Within r2SCAN, NiPd6Au2 (space group C2/m) is found to have a magnitude of C_Q(Au) of 19.9 MHz and a maximum gold nuclear quadrupole resonance (NQR) frequency of 10.5 MHz. Within r2SCAN, LiHgPS4 (space group I-4) is found to have a magnitude of C_Q(Hg) of 67.3 MHz and a maximum mercury nuclear quadrupole resonance (NQR) frequency of 33.6 MHz. Cs2HgZrSe4 (space group Fddd) was studied in r2SCAN+rVV10, where its magnitude of C_Q(Hg) equals 133 MHz and its maximum mercury nuclear quadrupole resonance (NQR) frequency equals 66.7 MHz. Nb2AuGa3 (space group P6_3/mmc) was studied in r2SCAN, where its magnitude of C_Q(Au) equals 84.3 MHz and its maximum gold nuclear quadrupole resonance (NQR) frequency equals 42.2 MHz. Within r2SCAN, NiIrPt (space group P4/nmm) is found to have a magnitude of C_Q(Ir) of 56.5 MHz, a maximum iridium nuclear quadrupole resonance (NQR) frequency of 28.3 MHz, a principal component of the electric field gradient at the platinum site of 3.55 ×10²¹ V/m² and a (V_xx − V_yy)/V_zz at the Pt site of 0.00. Within r2SCAN, La2Rh4AuSn3 (space group P-4m2) is found to have a magnitude of C_Q(Au) of 22.9 MHz and a maximum gold nuclear quadrupole resonance (NQR) frequency of 11.4 MHz. CuAuAl (space group I4mm) was studied in r2SCAN, where its magnitude of C_Q(Au) equals 304 MHz and its maximum gold nuclear quadrupole resonance (NQR) frequency equals 152 MHz. Sr3Sc2IrO9 (space group P-3m1) was studied in r2SCAN, where its magnitude of C_Q(Ir) equals 15.6 MHz and its maximum iridium nuclear quadrupole resonance (NQR) frequency equals 8.54 MHz. Within r2SCAN, BaAuIn2Si (space group I4mm) is found to have a magnitude of C_Q(Au) of 205 MHz and a maximum gold nuclear quadrupole resonance (NQR) frequency of 103 MHz. Within r2SCAN, RuIrGaAl (space group Pmmm) is found to have a magnitude of C_Q(Ir) of 232 MHz and a maximum iridium nuclear quadrupole resonance (NQR) frequency of 118 MHz. NaPr2OsO6 (space group P2_1/c) was studied in r2SCAN, where its magnitude of C_Q(Os) equals 82.1 MHz and its maximum osmium nuclear quadrupole resonance (NQR) frequency equals 41.7 MHz. BaCa3Au4 (space group P4/mmm) was studied in r2SCAN, where its magnitude of C_Q(Au) equals 99.7 MHz and its maximum gold nuclear quadrupole resonance (NQR) frequency equals 51.8 MHz.